{"formula": "NiCu6Zn12", "sg": "R-3", "xc": "r2SCAN meta-GGA", "interband ε2 (0.5 eV)": 84, "interband ε2 (0.75 eV)": 48, "interband ε2 (1 eV)": 36, "interband ε2 (1.25 eV)": 32, "interband ε2 (1.5 eV)": 29, "interband ε2 (2 eV)": 30}
{"formula": "Al₉Fe₂Ca", "sg": "P6/mmm, No. 191", "xc": "r2SCAN meta-GGA", "interband ε2 (3 eV)": 22, "interband ε2 (5 eV)": 7.2}
{"formula": "NbBaS₃", "sg": "P6₃/mmc, No. 194", "xc": "r2SCAN meta-GGA", "interband ε2 (3 eV)": 4.7, "interband ε2 (5 eV)": 8.9}
{"formula": "SnAu₃Sr₄", "sg": "Pmm2, No. 25", "xc": "r2SCAN meta-GGA", "interband ε2 (3 eV)": 6.5, "interband ε2 (5 eV)": 4.6}
{"formula": "BiPd₄Ba₂Sb₃", "sg": "P4̄m2, No. 115", "xc": "r²SCAN+rVV10", "interband ε2 (0.5 eV)": 86, "interband ε2 (0.75 eV)": 37, "interband ε2 (1 eV)": 30, "interband ε2 (1.25 eV)": 21, "interband ε2 (1.5 eV)": 11, "interband ε2 (2 eV)": 7.1}
{"formula": "AuPt₂Ca₅", "sg": "I4/mcm, No. 140", "xc": "r2SCAN meta-GGA", "interband ε2 (0.5 eV)": 53, "interband ε2 (0.75 eV)": 32, "interband ε2 (1 eV)": 29, "interband ε2 (1.25 eV)": 22, "interband ε2 (1.5 eV)": 18, "interband ε2 (2 eV)": 13}
{"formula": "TiNbSi2P2", "sg": "P4mm", "xc": "r2SCAN meta-GGA", "interband ε2 (3 eV)": 24, "interband ε2 (5 eV)": 18}
{"formula": "Ti6Ir5Cu", "sg": "Cmmm", "xc": "r2SCAN meta-GGA", "interband ε2 (3 eV)": 21, "interband ε2 (5 eV)": 14}
{"formula": "In₂Pd₄Ba", "sg": "I4/mcm, No. 140", "xc": "r2SCAN meta-GGA", "interband ε2 (3 eV)": 10, "interband ε2 (5 eV)": 4.2}
{"formula": "Sn₂NiCa", "sg": "Cmcm, No. 63", "xc": "r2SCAN meta-GGA", "interband ε2 (3 eV)": 15, "interband ε2 (5 eV)": 8.1}
{"formula": "InSr₃Li₂", "sg": "P3̄m1, No. 164", "xc": "r2SCAN meta-GGA", "interband ε2 (3 eV)": 3.9, "interband ε2 (5 eV)": 1.8}
{"formula": "Ga₃Au₈", "sg": "Cmmm, No. 65", "xc": "r2SCAN meta-GGA", "interband ε2 (3 eV)": 5.8, "interband ε2 (5 eV)": 4.4}
{"formula": "GaMn₃C", "sg": "Pm3̄m, No. 221", "xc": "r2SCAN meta-GGA", "interband ε2 (3 eV)": 13, "interband ε2 (5 eV)": 9.8}
{"formula": "HfZr", "sg": "C2/m", "xc": "r2SCAN meta-GGA", "interband ε2 (0.5 eV)": 23, "interband ε2 (0.75 eV)": 47, "interband ε2 (1 eV)": 43, "interband ε2 (1.25 eV)": 31, "interband ε2 (1.5 eV)": 32, "interband ε2 (2 eV)": 29}
{"formula": "YbCuGa3", "sg": "C2/m", "xc": "r2SCAN meta-GGA", "interband ε2 (3 eV)": 16, "interband ε2 (5 eV)": 6.5}
{"formula": "Al₁₀Cu₂La", "sg": "Fmmm, No. 69", "xc": "r2SCAN meta-GGA", "interband ε2 (0.5 eV)": 149, "interband ε2 (0.75 eV)": 106, "interband ε2 (1 eV)": 85, "interband ε2 (1.25 eV)": 59, "interband ε2 (1.5 eV)": 43, "interband ε2 (2 eV)": 28}
{"formula": "Y6PtSe5", "sg": "C2/m", "xc": "r2SCAN meta-GGA", "interband ε2 (0.5 eV)": 43, "interband ε2 (0.75 eV)": 29, "interband ε2 (1 eV)": 21, "interband ε2 (1.25 eV)": 16, "interband ε2 (1.5 eV)": 14, "interband ε2 (2 eV)": 7.6}
{"formula": "MgZrPtCu", "sg": "F-43m", "xc": "r2SCAN meta-GGA", "interband ε2 (3 eV)": 11, "interband ε2 (5 eV)": 11}
{"formula": "PtNi₃Se₈", "sg": "R3̄m, No. 166", "xc": "r²SCAN+rVV10", "interband ε2 (0.5 eV)": 8.8, "interband ε2 (0.75 eV)": 13, "interband ε2 (1 eV)": 25, "interband ε2 (1.25 eV)": 23, "interband ε2 (1.5 eV)": 20, "interband ε2 (2 eV)": 21}
{"formula": "SnAu₃Ca₄", "sg": "Pmm2, No. 25", "xc": "r2SCAN meta-GGA", "interband ε2 (3 eV)": 6.5, "interband ε2 (5 eV)": 4.9}
{"formula": "ordered LaMg₁.₅Zn₀.₅Ni", "sg": "Cm, No. 8", "xc": "r2SCAN meta-GGA", "interband ε2 (3 eV)": 11, "interband ε2 (5 eV)": 4.5}
{"formula": "Mg16ZnAl12", "sg": "I-43m", "xc": "r2SCAN meta-GGA", "interband ε2 (0.5 eV)": 141, "interband ε2 (0.75 eV)": 117, "interband ε2 (1 eV)": 100, "interband ε2 (1.25 eV)": 79, "interband ε2 (1.5 eV)": 58, "interband ε2 (2 eV)": 25}
{"formula": "AgCu₃", "sg": "C2/m, No. 12", "xc": "r2SCAN meta-GGA", "interband ε2 (0.5 eV)": 12, "interband ε2 (0.75 eV)": 3.3, "interband ε2 (1 eV)": 1.3, "interband ε2 (1.25 eV)": 0.68, "interband ε2 (1.5 eV)": 0.43, "interband ε2 (2 eV)": 5.5}
{"formula": "Ag2Au8Sb", "sg": "P4/mmm", "xc": "r2SCAN meta-GGA", "interband ε2 (3 eV)": 6.7, "interband ε2 (5 eV)": 4.7}